First-principles data

[LAK on r2SCAN geometries] a-InGaZnO4 (cooling rate 270 K/ps), In atom (neighbours O at 2.04, 2.08, 2.15, 2.19 and 2.28 Å; nearest metal Ga at 2.93 Å; 3.85 Å from the defect) at interstitial H (charge 0; as H on metal; nearest metals Zn at 1.8 Å, Ga at 2.3 Å, Zn at 2.4 Å, Ga at 2.5 Å and Ga at 3.3 Å) (remark: a learned potential made the glass; the structure isn't a minimum in HSE06; the isotropic part lacks core polarization; this form is never the stable one in HSE06): A_iso(¹¹⁵In) = 21.9 MHz, smallest-magnitude principal value of the ¹¹⁵In hyperfine tensor = 20.7 MHz, intermediate-magnitude principal value of the ¹¹⁵In hyperfine tensor = 21.2 MHz, ¹¹⁵In A-tensor principal value (largest by absolute value) = 23.6 MHz